{"formula": "HfGe2Si3N8", "sg": "Pm", "xc": "MACE-MPA-0 (machine-learned potential)", "volume per atom [Å3/atom]": 12.2}
{"formula": "Si₅C", "sg": "I-4m2", "case": "uniaxially strained by +1% along [001]", "xc": "DFT-r2SCAN", "lattice constant a [Å]": 3.571, "c-axis lattice parameter [Å]": 15.58, "ρ_calc [g/cm^3]": 2.548, "nearest-neighbor distance averaged over all atoms [Å]": 2.171, "shortest C nearest-neighbour distance [Å]": 2.051, "longest C–X distance (X = first-shell neighbor) [Å]": 2.051}
{"formula": "MgCd4S5", "sg": "R3m", "xc": "DFT-PBE", "ρ_calc [g/cm^3]": 4.124, "nearest-neighbor distance averaged over all atoms [Å]": 2.537, "lattice constant a [Å]": 4.167, "c-axis lattice parameter [Å]": 50.95, "mean bond length between the Cd site and its 4 nearest neighbours [Å]": 2.564}
{"formula": "AlB2Sb3", "sg": "P3m1", "xc": "rVV10", "ρ_calc [g/cm^3]": 5.522, "nearest-neighbor distance averaged over all atoms [Å]": 2.422, "lattice constant a [Å]": 3.739, "c-axis lattice parameter [Å]": 20.56, "mean bond length between the Sb site and its 3 nearest neighbours [Å]": 2.465}
{"formula": "RbCuVN2", "sg": "P-4m2", "xc": "DFT-PBEsol", "volume per atom [Å3/atom]": 15.8}
{"formula": "γ-silver(I) iodide", "case": "sphalerite-type input structure", "xc": "DFT (LDA)", "energy difference ΔE with respect to the wurtzite phase [meV per atom]": -0.04}
{"formula": "LuVCd", "sg": "Fmm2", "xc": "MACE-MPA-0 (machine-learned potential)", "remark": "doubtful: it relaxed to a cell whose proportions differ from the given one's by over 8%", "incompressibility [GPa]": 68}
{"formula": "Ti2Ga6C", "sg": "Fm-3m", "xc": "DFT-PBEsol", "remark": "without LO-TO splitting", "maximum zone-center phonon frequency (no LO-TO splitting) [1/cm]": 307}
{"formula": "CaSn2ZnSe4", "sg": "P4mm", "case": "at 4 GPa", "xc": "DFT (LDA)", "N(E) within ~0.2 eV of E_F [states/eV per atom]": 0.221}
{"formula": "SrAg₄PSb", "sg": "R3m", "case": "-1% (0001) biaxial strain", "xc": "DFT-PBEsol", "ε_zz (z normal to the (0001) plane) [%]": 0.840}
{"formula": "Rb₂PbO₃", "sg": "Cmcm", "xc": "DFT-r2SCAN", "remark": "doubtful: it includes the strain energy of another functional's geometry", "ΔE_f [eV/atom]": -1.38}
{"formula": "Ru₃Co₂Al₅", "sg": "P2/m", "xc": "PW91", "N(E) within ~0.2 eV of E_F [states/eV per atom]": 0.634}